First-principles data

Crystal & Space group & Functional & Bulk modulus [GPa] & observed \\
\hline
rhombohedral KIrSe$_{2}$ & R3m & PBEsol & 62 & - \\
Y2TeH4 & R-3m & HSE06 & 78 & - \\
orthorhombic GaN & Cmc2$_{1}$ & PBEsol & 188 & GaN (hexagonal, P63mc): bulk modulus = 188 GPa \\
tetragonal PdAuNi$_{2}$Sn$_{8}$ & I4/mmm & PET-OMat-S (machine-learned potential) & 70 & - \\
tetragonal SrNi$_{2}$Si$_{2}$ & I4/mmm & PET-OMat-S (machine-learned potential) & 82 & - \\
cubic MgLa$_{2}$Ag & Fm$\bar{3}$m & PET-OMat-S (machine-learned potential) & 39 & - \\
KHI2 & I4/mcm & vdW-DF3-opt1 & 14 & - \\
rhombohedral BaPbI & R$\bar{3}$m & MACE-MPA-0+D3(BJ) (machine-learned potential) & 12 & - \\
cubic Hf$_{3}$Sb & Pm$\bar{3}$n & PBEsol & 121 & - \\
rhombohedral InPbSb$_{2}$ & R$\bar{3}$m & PET-OMat-S (machine-learned potential) & 52 & - \\
Pb4MgSe5 & R-3m & PBEsol & 56 & - \\
monoclinic GaSc$_{2}$Al$_{2}$N$_{5}$ & C2 & PBEsol & 173 & - \\
tetragonal Au$_{5}$SiSb & P4/mmm & MACE-MPA-0 (machine-learned potential) & 102 & - \\
rhombohedral PbAlBHfSe$_{6}$ & R3 & PBEsol & 36 & - \\
orthorhombic WPdCu & Cmcm & PET-OMat-S (machine-learned potential) & 208 & - \\
InGaAl2Sb4 & Amm2 & PBEsol & 50 & - \\